Calculated properties

We ran vdW-DF-C09 on Ti₃Nb₂Al₃ in P6₃/mcm and found that its electronic density of states near the Fermi level (within about 0.4 eV) is 0.867 states/eV per atom.
We ran PBE+D3(BJ) on pyrite-type RhSe₂ and found that its electronic density of states near the Fermi level (within about 0.4 eV) is 0.666 states/eV per atom.
When ZnMn4O8 in R-3m is calculated with WC, the electronic density of states near the Fermi level (within about 0.4 eV) is 0.457 states/eV per atom, the electron spin polarization in an energy window around E_F is -53.88 % and the maximum spin magnetic moment on a single atom is 3.217 μB.
We ran rev-vdW-DF2 on WZrSe₄ in Pmn2₁ and found that its electronic density of states near the Fermi level (within about 0.4 eV) is 0.545 states/eV per atom.
We ran GGA-PBE on ZrSn₃Se₈ in R3̄m (remark: doubtful) and found that its electronic density of states near the Fermi level (within about 0.4 eV) is 0.248 states/eV per atom.
When HfRu₂IrO₈ in C2/m (+2.4% uniaxial strain along [100]) is calculated with GGA-PBE, the electronic density of states near the Fermi level (within about 0.4 eV) is 0.657 states/eV per atom, the elastic strain energy is 2.203 meV/atom and the uniaxial normal stress (compression negative) is 2.737 GPa.
When HfNb₃O₈ in Immm is calculated with GGA-PBEsol, the electronic density of states near the Fermi level (within about 0.4 eV) is 0.484 states/eV per atom.
We ran GGA-PBE on ZnFe₂Se₄ in Fd3̄m (no spin) (remark: doubtful) and found that its electronic density of states near the Fermi level (within about 0.4 eV) is 1.045 states/eV per atom.
We ran RPBE+SOC on Ga₃N₂P in P6₃mc (at 3 GPa) and found that its electronic density of states near the Fermi level (within about 0.4 eV) is 0.058 states/eV per atom.
When Mo3ReS5Se3 in Pm is calculated with r2SCAN+rVV10, the electronic density of states near the Fermi level (within about 0.4 eV) is 0.246 states/eV per atom.
When TiMo₃Se₄Te₄ in P3m1 (+2% biaxial strain in the (0001) plane) is calculated with LDA, the electronic density of states near the Fermi level (within about 0.4 eV) is 0.316 states/eV per atom.
We ran GGA-PBE on Au5Cu3Sn8 in C2/m (-0.75% biaxial strain in the (001) plane) and found that its electronic density of states near the Fermi level (within about 0.4 eV) is 0.368 states/eV per atom, its elastic strain energy is 0.835 meV/atom and its mean biaxial stress (tension positive) is -0.786 GPa.
We ran vdW-DF-C09 on SnMoS₄ in P2₁/m (-1% biaxial strain in the (001) plane) and found that its electronic density of states near the Fermi level (within about 0.4 eV) is 0.248 states/eV per atom.
When Sr₂TiIrO₆ in I4/m is calculated with PBE+U (remark: doubtful: the average over energy may be far from the value at the Fermi level itself, and can even change the other way), the electronic density of states near the Fermi level (within about 0.4 eV) is 0.358 states/eV per atom.
When YW₆P₄Cl₄ in P1̄ (-2.4% uniaxial strain along [010], other dimensions held) is calculated with GGA-PBE, the electronic density of states near the Fermi level (within about 0.4 eV) is 0.256 states/eV per atom, the elastic strain energy is 6.413 meV/atom and the uniaxial normal stress (compression negative) is -4.615 GPa.
We ran PW91 on TiNbVN₃ in P3m1 and found that its electronic density of states near the Fermi level (within about 0.4 eV) is 0.456 states/eV per atom.